{"formula": "(2×2) adatom and rest-atom reconstruction of bare Si(111)", "case": "surface Si atom (bonded to 3 Si, and to O of the adsorbate; 1.1 Å below the adsorbate-free surface's top heavy atom) beside reacted MoO2Cl2 (split into ClMoO2 (on Si) and Cl (on Si)), areal coverage of 0.65 per square nanometer", "xc": "r²SCAN ΔSCF on r²SCAN+rVV10 geometries", "remark": "its lab check passed, but had no case like this; the real surface's full reconstruction is left out; other products may be lower; less sure, as electrons probably drifted into a level that the hole pulls down", "Si 2p3/2 BE (vs. E_vac of the adsorbate-free surface, one-point calibration to experiment) [eV]": 104.96, "XPS chemical shift of Si 2p3/2 from the substrate component [eV]": 0.89, "screening component of the substrate-referenced silicon 2p3/2 binding-energy shift [eV]": 0.23}
{"formula": "bare NiSi(010), in the setting Pnma, whose b is the shortest axis", "case": "surface Si atom (bonded to 4 Ni and Si, and to C and B of the adsorbate; level with the adsorbate-free surface's top heavy atom) beside intact adsorbed BMe3, coverage 0.89 per nm²", "xc": "RPBE ΔSCF on r²SCAN+rVV10 geometries", "remark": "its lab check passed, but had no case like this; the thin slab distorts; the surface is metastable, as it has a lower form", "Si 2p3/2 core-level binding energy (CLBE, Fermi-level reference, aligned to one measured peak) [eV]": 100.11, "XPS chemical shift of Si 2p3/2 from the substrate component [eV]": 0.43}